HSE06+D3 predicts that Ag4BiSb3O4S4 (I4mm) has a density of 7.452 g/cm³, an average nearest-neighbour interatomic distance of 2.434 angstrom, a lattice parameter along the a axis of 5.442 angstrom, a cell parameter along the c axis of 18.03 angstrom, an avg. distance from Bi to its 4 NNs of 2.414 angstrom and an avg. distance from Sb to its 4 NNs of 2.225 angstrom. PBEsol predicts that CsRbNa₂Cu₂P₂ (Pm, #6) has a density of 3.542 g/cm³, an average nearest-neighbour interatomic distance of 2.709 angstrom, a lattice parameter along the a axis of 6.256 angstrom, a b-axis length of 5.255 angstrom, a cell parameter along the c axis of 6.566 angstrom and a lattice parameter β (conventional cell) of 100.1 °. r²SCAN predicts that W2Ru6SiGe3 (I4mm) has a density of 12.28 g/cm³, an average nearest-neighbour interatomic distance of 2.570 angstrom, a lattice parameter along the a axis of 4.126 angstrom, a cell parameter along the c axis of 19.38 angstrom, an avg. distance from Si to its 8 NNs of 2.535 angstrom and an avg. distance from Ge to its 8 NNs of 2.559 angstrom. r²SCAN gives TiInNi₂O₆ (R3, #146) a density of 6.032 g/cm³, an average nearest-neighbour interatomic distance of 1.959 angstrom, a lattice parameter along the a axis of 5.096 angstrom, a cell parameter along the c axis of 13.81 angstrom, an avg. distance from In to its 6 NNs of 2.178 angstrom and an avg. distance from Ti to its 6 NNs of 1.985 angstrom. rev-vdW-DF2 predicts that Sn₂ZrF₈ (C2/m, #12) has a density of 4.180 g/cm³, an average nearest-neighbour interatomic distance of 2.076 angstrom, a lattice parameter along the a axis of 10.24 angstrom, a b-axis length of 7.655 angstrom, a cell parameter along the c axis of 5.123 angstrom and a lattice parameter β (conventional cell) of 108.0 °. PBEsol predicts that TiTaNbMn₃ (I4/mmm, #139) has a density of 9.990 g/cm³, an average nearest-neighbour interatomic distance of 2.591 angstrom, a lattice parameter along the a axis of 4.244 angstrom, a cell parameter along the c axis of 17.96 angstrom, an avg. distance from Nb to its 8 NNs of 2.602 angstrom and an avg. distance from Ta to its 8 NNs of 2.602 angstrom. r²SCAN gives Al2In2PAsSb2 (Amm2) a density of 4.694 g/cm³, an average nearest-neighbour interatomic distance of 2.550 angstrom, a lattice parameter along the a axis of 4.320 angstrom, a b-axis length of 8.517 angstrom, a cell parameter along the c axis of 12.17 angstrom and an avg. distance from Al to its 4 NNs of 2.564 angstrom. r²SCAN predicts that BaSnGe (P2/c, #13) has a density of 5.687 g/cm³, an average nearest-neighbour interatomic distance of 2.923 angstrom, a lattice parameter along the a axis of 5.512 angstrom, a b-axis length of 8.984 angstrom, a cell parameter along the c axis of 7.751 angstrom and a lattice parameter β (conventional cell) of 90.47 °. PBEsol gives Pd4AuSnAs2 (Immm) a density of 11.03 g/cm³, an average nearest-neighbour interatomic distance of 2.606 angstrom, a lattice parameter along the a axis of 3.319 angstrom, a b-axis length of 5.749 angstrom, a cell parameter along the c axis of 14.06 angstrom and an avg. distance from Au to its 9 NNs of 2.851 angstrom. r²SCAN gives NbVAs₂Te₂ (C2/c, #15) a density of 7.299 g/cm³, an average nearest-neighbour interatomic distance of 2.688 angstrom, a lattice parameter along the a axis of 6.505 angstrom, a b-axis length of 12.70 angstrom, a cell parameter along the c axis of 6.508 angstrom and a lattice parameter β (conventional cell) of 111.7 °. r²SCAN gives Cs8Ag3AuBi4 (C2/m) a density of 5.652 g/cm³, an average nearest-neighbour interatomic distance of 3.286 angstrom, a lattice parameter along the a axis of 16.53 angstrom, a b-axis length of 11.86 angstrom, a cell parameter along the c axis of 8.429 angstrom and a lattice parameter β (conventional cell) of 120.6 °. PBEsol gives Ga₁₂Sn₃Sb₆Te₂S (Fmm2, #42) a density of 5.407 g/cm³, an average nearest-neighbour interatomic distance of 2.598 angstrom, a lattice parameter along the a axis of 8.619 angstrom, a b-axis length of 25.78 angstrom, a cell parameter along the c axis of 12.22 angstrom and an avg. distance from Te to its 4 NNs of 2.751 angstrom. r²SCAN gives Hf₇CrZn₄N₄ (Cm, #8) a density of 11.20 g/cm³, an average nearest-neighbour interatomic distance of 2.341 angstrom, a lattice parameter along the a axis of 27.71 angstrom, a b-axis length of 3.194 angstrom, a cell parameter along the c axis of 5.530 angstrom and a lattice parameter β (conventional cell) of 101.2 °. PBEsol predicts that Sr2Cu2SiGe3 (Pm) has a density of 5.752 g/cm³, an average nearest-neighbour interatomic distance of 2.612 angstrom, an avg. distance from Si to its 3 NNs of 2.414 angstrom and an avg. distance from Ge to its 3 NNs of 2.479 angstrom. r²SCAN predicts that TaVPd₁₀ (C2/m, #12) has a density of 11.96 g/cm³, an average nearest-neighbour interatomic distance of 2.720 angstrom, a lattice parameter along the a axis of 7.871 angstrom, a b-axis length of 7.871 angstrom, a cell parameter along the c axis of 6.134 angstrom and a lattice parameter β (conventional cell) of 108.7 °. HSE06 predicts that BaMnP₂O₇ (P1̄, #2) has a density of 4.092 g/cm³, an average nearest-neighbour interatomic distance of 1.678 angstrom, a lattice parameter along the a axis of 5.465 angstrom, a cell parameter along the c axis of 7.610 angstrom and an avg. distance from Mn to its 4 NNs of 2.116 angstrom. r²SCAN gives Nb₄CoRu₃Al₂ (C2, #5) a density of 8.255 g/cm³, an average nearest-neighbour interatomic distance of 2.482 angstrom, a lattice parameter along the a axis of 8.317 angstrom, a b-axis length of 5.319 angstrom, a cell parameter along the c axis of 8.281 angstrom and a lattice parameter β (conventional cell) of 120.1 °. r²SCAN predicts that FeMnCo₂Ni₈ (P3̄1m, #162) has a density of 8.874 g/cm³, an average nearest-neighbour interatomic distance of 2.473 angstrom, a lattice parameter along the a axis of 4.316 angstrom, a cell parameter along the c axis of 8.098 angstrom, an avg. distance from Co to its 12 NNs of 2.488 angstrom and an avg. distance from Mn to its 12 NNs of 2.502 angstrom. HSE06 gives Cu₂In₂Te₃S (C2, #5) a density of 5.729 g/cm³, an average nearest-neighbour interatomic distance of 2.485 angstrom, a lattice parameter along the a axis of 13.54 angstrom, a b-axis length of 6.067 angstrom, a cell parameter along the c axis of 6.073 angstrom and a lattice parameter β (conventional cell) of 116.3 °. HSE06 predicts that Rb₆BiAsS₈ (P4̄3m, #215) has a density of 3.273 g/cm³, an average nearest-neighbour interatomic distance of 2.691 angstrom, a lattice parameter along the a axis of 8.115 angstrom, an avg. distance from Bi to its 4 NNs of 2.447 angstrom and an avg. distance from As to its 4 NNs of 2.184 angstrom. r²SCAN gives La₇LuSi₈O₂₈ (P1, #1) a density of 5.073 g/cm³, an average nearest-neighbour interatomic distance of 1.755 angstrom, a lattice parameter along the a axis of 6.874 angstrom, a b-axis length of 6.965 angstrom, a cell parameter along the c axis of 12.46 angstrom and an avg. distance from Lu to its 7 NNs of 2.403 angstrom. r²SCAN predicts that HfCoNi₃Ga₃ (I2₁2₁2₁, #24) has a density of 10.14 g/cm³, an average nearest-neighbour interatomic distance of 2.512 angstrom, a lattice parameter along the a axis of 5.834 angstrom, a b-axis length of 5.867 angstrom, a cell parameter along the c axis of 11.92 angstrom and an avg. distance from Co to its 14 NNs of 2.715 angstrom. PBEsol gives SrCaMg2Zn2Ge4 (C222) a density of 4.776 g/cm³, an average nearest-neighbour interatomic distance of 2.724 angstrom, a lattice parameter along the a axis of 6.082 angstrom, a b-axis length of 11.19 angstrom, a cell parameter along the c axis of 6.106 angstrom and an avg. distance from Sr to its 16 NNs of 3.416 angstrom. r²SCAN predicts that Ni₂AuAg₃Pd₆In₃ (Cm, #8) has a density of 10.77 g/cm³, an average nearest-neighbour interatomic distance of 2.688 angstrom, a lattice parameter along the a axis of 5.112 angstrom, a b-axis length of 8.848 angstrom, a cell parameter along the c axis of 11.18 angstrom and a lattice parameter β (conventional cell) of 98.81 °. r²SCAN gives Cu₂CdSiSe₄ (Aem2, #39) a density of 5.309 g/cm³, an average nearest-neighbour interatomic distance of 2.363 angstrom, a lattice parameter along the a axis of 7.964 angstrom, a b-axis length of 8.068 angstrom, a cell parameter along the c axis of 11.36 angstrom and an avg. distance from Se to its 4 NNs of 2.463 angstrom. PBEsol predicts that Sn₂LaBi₃Pb₂O₁₂ (R3, #146) has a density of 8.408 g/cm³, an average nearest-neighbour interatomic distance of 2.156 angstrom, a lattice parameter along the a axis of 5.841 angstrom, a cell parameter along the c axis of 32.28 angstrom, an avg. distance from Bi to its 3 NNs of 2.342 angstrom and an avg. distance from La to its 3 NNs of 2.397 angstrom. HSE06 gives BaPbHfZrO₆ (F4̄3m, #216) a density of 8.178 g/cm³, an average nearest-neighbour interatomic distance of 2.251 angstrom, an avg. distance from Hf to its 6 NNs of 2.077 angstrom and an avg. distance from Zr to its 6 NNs of 2.085 angstrom. r²SCAN gives PdAu₃Al₄ (Cc, #9) a density of 9.996 g/cm³, an average nearest-neighbour interatomic distance of 2.555 angstrom, a lattice parameter along the a axis of 7.055 angstrom, a b-axis length of 11.95 angstrom, a cell parameter along the c axis of 7.259 angstrom and a lattice parameter β (conventional cell) of 119.1 °. r²SCAN gives ZrMoGe (Pnma, #62) a density of 8.234 g/cm³, an average nearest-neighbour interatomic distance of 2.645 angstrom, a lattice parameter along the a axis of 7.035 angstrom, a b-axis length of 3.570 angstrom, a cell parameter along the c axis of 8.344 angstrom and an avg. distance from Ge to its 9 NNs of 2.734 angstrom. r²SCAN predicts that LuY2FeCo8 (R3m) has a density of 8.370 g/cm³, an average nearest-neighbour interatomic distance of 2.523 angstrom, a lattice parameter along the a axis of 5.056 angstrom, a cell parameter along the c axis of 23.66 angstrom, an avg. distance from Fe to its 6 NNs of 2.415 angstrom and an avg. distance from Co to its 6 NNs of 2.467 angstrom. PBEsol predicts that Ta₄Co₅IrAl₆ (Fmm2, #42) has a density of 10.39 g/cm³, an average nearest-neighbour interatomic distance of 2.632 angstrom, a lattice parameter along the a axis of 7.479 angstrom, a b-axis length of 7.556 angstrom, a cell parameter along the c axis of 15.53 angstrom and an avg. distance from Co to its 12 NNs of 2.677 angstrom. r²SCAN gives LaYCu₄Si₄ (Cmmm, #65) a density of 6.048 g/cm³, an average nearest-neighbour interatomic distance of 2.535 angstrom, a lattice parameter along the a axis of 5.751 angstrom, a b-axis length of 9.890 angstrom, a cell parameter along the c axis of 5.738 angstrom and an avg. distance from Y to its 16 NNs of 3.151 angstrom.